Calculated properties

When gaseous Rh(acac)(C2H4) (name: (acetylacetonato)(ethylene)rhodium) is calculated with G0W0@ωB97X-D3(BJ)//ωB97X-D3(BJ) (remark: not checked against measurements), the binding energy of occupied level 7, counted from the highest, with levels of like energy grouped is 11.0 eV, the binding energy of occupied level 8, counted from the highest, with levels of like energy grouped is 11.3 eV, the binding energy of occupied level 9, counted from the highest, with levels of like energy grouped is 12.5 eV, the binding energy of occupied level 10, counted from the highest, with levels of like energy grouped is 12.7 eV, the binding energy of occupied level 11, counted from the highest, with levels of like energy grouped is 13.2 eV and the binding energy of occupied level 12, counted from the highest, with levels of like energy grouped is 13.7 eV.